First-principles data

Task: estimate the DFT-r2SCAN result for Rb2PdNiH6 (P-3m1).
Answer: volume 15.0 Å³ per atom

Task: estimate the revM06 result for YCl₃ (yttrium chloride) (P6₃/m, hexagonal).
Answer: theoretical band gap 7.16 eV

Task: estimate the SevenNet-0 (machine-learned potential) result for Ca2IrAlO6 (C2/m).
Answer: volume 11.2 Å³ per atom

Task: estimate the r2SCAN+rVV10 result for ordered TiSe₀.₂₅Te₁.₇₅ (Pm, monoclinic) (on the lattice of Mo4SeTe7).
Answer: mean distance to the nearest neighbour 2.677 Å and mean distance from the Ti site to its 6 nearest neighbours 2.719 Å